Simulation summary

amorphous SiO2 surface model (OH coverage = 4.1 nm⁻²), band of the N-C stretch of CH2 bonded to C and N (mixed with the N-C stretch of CH3 bonded to N; the highest in wavenumber of 3 such; one mode per cell) at the reacting site before the step O-H* + O-Hf(NEtMe)3* → (O)2Hf(NEtMe)2* + HNEtMe (earlier: Hf(NEtMe)4 binds at O-H and loses NEtMe as HNEtMe), 1.5 nm² cell
functional: r2SCAN+rVV10
remark: such values missed their lab check in r2SCAN+rVV10; one small patch, and a learned potential made the glass
band position (harmonic approximation): 1169 cm⁻¹

β-Si3N4(0001) with 6.0 NH2 and 6.0 NH per nm², band of the C-C stretch of CH3 bonded to C (mixed with the rock of CH3 bonded to C; skeletal bend at C bonded to three C and N; the highest in wavenumber of 3 such; 4 modes per cell) at the reacting site after the step N-H* + Mo(NtBu)2(NMe2)2 → N-Mo(NtBu)2(NMe2)* + HNMe2, 1.5 nm² cell
functional: rev-vdW-DF2
remark: such values missed their lab check in r2SCAN+rVV10; the product may have lower forms
ω_harm (intensity-weighted mean): 1192 cm⁻¹

clean Si(001)-(2×1) surface, band of the antisymmetric Si-H stretch of SiH2 bonded to Cl and Ge (one mode per cell) at the reacting site after the step SiH3Cl(g) → SiH2Cl* + H* (at neighbouring atoms of two dimers in one row (bare Si and bare Ge)), 2.4 nm² cell
functional: PBEsol
remark: the product may have lower forms
band position (harmonic approximation): 2160 cm⁻¹

bare Ru(0001) surface, band of the antisymmetric Ru-N stretch of N bonded to C and three Ru (2 modes per cell) at the reacting site after the step NMe2* → NMe* + CH3* (earlier: NMe2 is adsorbed alone), 1.0 nm² cell
functional: rev-vdW-DF2
remark: such values missed their lab check in r2SCAN+rVV10; the product may have lower forms
ω_harm (intensity-weighted mean): 463 cm⁻¹

hydroxylated monoclinic HfO2(-111) with terminal and bridging OH densities of 2.3 and 2.3 nm⁻² respectively, band of the Hf-O stretch of O bonded to Hf and Ta (mixed with the antisymmetric Hf-O stretch of O bonded to three Hf and Ta; one mode per cell) at the reacting site after the step O-H* + TaCl5 → O-TaCl4* + HCl, 1.3 nm² cell
functional: PBEsol
remark: such values missed their lab check in r2SCAN+rVV10; the product may have lower forms
band position (harmonic approximation): 538 cm⁻¹